Calculated properties

Compound & Space group & Case & Theory & Remark & Result \\
\hline
O$_{2}$Ti & P4$_{2}$/mnm & cleavage along the (110) plane, rutile-type structure, cut between atomic planes 0.71 Å apart, with O outermost on both sides & HSE06 on r2SCAN geometries & not checked against measurements; may depend on the slab's thickness & ideal work of separation to form two surfaces relaxed with (1×1) periodicity 1.324 J/m² \\
amorphous Al$_{2}$O$_{3}$ surface with an OH density of 7.2 nm⁻² & - & MoO2Cl2 adsorbed on a full inhibitor layer of iodoethane (bound by EtI + H* → C2H5* + HI; 4.5 per nm²), less one molecule per cell,, 1.11 nm² cell & rev-vdW-DF2//r2SCAN+rVV10 & not checked against measurements; one patch of a glass that a learned potential made; the slab has a lower form & non-dissociative adsorption energy (negative if bound) -0.84 eV \\
MoP & P-6m2 & isolated 0.8 nm thick (0001) slab, 5 atomic layers, both faces P-terminated, 300 K, current along [1-100] & PBEsol + non-self-consistent spin-orbit coupling on rescaled r2SCAN geometries & not checked against measurements & ballistic conductance per unit width at E − E$_{F}$ = -0.2 eV 10.2 G₀/nm; ballistic conductance per unit width at E − E$_{F}$ = -0.1 eV 9.93 G₀/nm; ballistic conductance per unit width at E − E$_{F}$ = +0.1 eV 5.65 G₀/nm; ballistic conductance per unit width at E − E$_{F}$ = +0.2 eV 3.73 G₀/nm \\
bulk HfF4 & C2/c & etch reaction HfF4(s) + 2 HCOOH(g) → HfF2(HCOO)2(g) + 2 HF(g) & HSE06-D3(BJ)//r2SCAN+rVV10 & only r2SCAN+rVV10 has a lab check's verdict & overall reaction energy, normalized per atom removed 2.72 eV \\